| Formula | Space group | System | Functional | Conduction-band effective mass [m_e] | experimental value |
|---|---|---|---|---|---|
| In2Ga4ScAlS12 | P1 | - | DFT-PBEsol | 0.21 | - |
| Bi2Se3 | Pnma | at 6 GPa | DFT-PBE | 0.26 | Bi2Se3 (R-3m) at ambient pressure: electron mass = 0.155 m_e |
| edgarbaileyite (Hg₆Si₂O₇) | - | +0.5% uniaxial strain along [010] | DFT-PBEsol | 0.43 | - |
| trigonal Li₃LaPSb | P3m1 | - | DFT-PBE | 0.35 | - |
| zinc-blende AlP | F-43m | - | DFT-PBE | 0.32 | - |
| monoclinic ordered SnSe₁.₂₅S₀.₇₅ | Cm | - | DFT-r2SCAN | 0.35 | - |
| cubic Cs₂PdF₆ | Fm3̄m | on the lattice of Rb2PdF6 | DFT (LDA) | 1.87 | - |
| monoclinic HfSi₂O₆ | C2 | - | DFT-PBE | 0.56 | - |